Calculations on kesterite Cu2ZnSiS4 (space group I-4) (on the lattice of Cu2ZnGeS4) with HSE12s yield a Debye temperature Θ$_D$ from the average sound velocity of 377.2 K.
With GGA-PBEsol, we obtain for Au$_2$AsPS$_8$ (space group No. 81) a density ρ of 4.883 g/cm3, an average distance from each atom to its closest neighbor of 2.190 Å, a cell parameter a of 6.790 Å, a c of 5.579 Å and an average first-shell bond length around the S site of 2.157 Å.